First-principles data

Pt2AgCu3 in Amm2, (010) surface, 7.4 Å film by DFT-r2SCAN -> work function 4.78 eV
GeSi4C(010) surface in Imm2, orthorhombic, 5.4 Å film by DFT-PBEsol -> work function 5.11 eV
W4Mo, thin (100)-oriented layer, about 13 Å thick ({211} on the underlying cubic axes), with Nb for the outermost W by DFT-PBEsol -> work function 3.72 eV
L12 Pd3Sn(111) surface in Pm-3m, cubic, 13.8 Å film by DFT-PBE -> work function 4.82 eV
W3Mo4(110) surface in C2/m, monoclinic, 4.3 Å film by optB88-vdW -> work function 4.61 eV
TiPtSe3Te in Cm, monoclinic, free-standing 2D crystal, 4 layers by rev-vdW-DF2 (remark: doubtful) -> work function 4.64 eV
D023 ZrAl3(100) surface in I4/mmm, tetragonal, 6.0 Å film by DFT-PBE -> work function 3.98 eV [measured: ZrAl3 (phase not stated): work function 3.31 eV (1400 K, approximate)]
Co, thin (0001)-oriented layer, about 12 Å thick by DFT-PBEsol -> work function 5.16 eV
ZrTiGeSi3 in C2, (100) surface, 6.5 Å film by DFT-PBE -> work function 3.85 eV
HfWN2 in P-6m2, (11-20) surface, 8.8 Å film by DFT-PBE -> work function 4.21 eV
CsCl-type CoAl(110) surface, 6.0 Å film by DFT-PBE -> work function 4.81 eV
NbZrN2(11-20) surface in P-6m2, hexagonal, 9.1 Å film by DFT-PBE -> work function 3.22 eV
CoGe, (100) film, about 11 Å thick, with Pt for the outermost Co by DFT-PBEsol -> work function 5.17 eV
Tl2VCS in P-6m2, (11-20) surface, 5.2 Å film by DFT-PBEsol -> work function 3.88 eV
C54 TiSi2(010) surface, 4.1 Å film by DFT-PBE -> work function 4.56 eV [measured: TiSi2 (Fddd): work function 3.95 eV]
TiSi, thin (001)-oriented layer, about 10 Å thick by DFT-PBE -> work function 4.09 eV
CsCl-type ScRu(110) surface, 13.6 Å film by DFT-r2SCAN -> work function 4.15 eV
MgZn, (100) film, about 8 Å thick ({11-20} on the underlying hexagonal axes) by DFT-PBEsol -> work function 3.54 eV
Lu2Pt2BiSb(11-20) surface in R3m, rhombohedral, 4.6 Å film by DFT-PBE (remark: doubtful) -> work function 3.25 eV
MnP-type NiSi in Pnma, (001) surface, 11.2 Å film by DFT-r2SCAN -> work function 4.52 eV [measured: NiSi (Pnma): work function 4.84 eV]
rocksalt ZrN(001) surface, 9.1 Å film by DFT-PBEsol -> work function 2.20 eV [measured: ZrN (Fm-3m): work function 3.9 eV]
MoReSe4 in Cm, monoclinic, free-standing 2D crystal, 1 layer by PBE+D3(BJ) -> work function 4.32 eV
GeSb2Te4 in R-3m, (10-11) surface, 11.0 Å film by WC -> work function 4.40 eV
rocksalt SnAs(001) surface, 8.6 Å film by WC -> work function 4.38 eV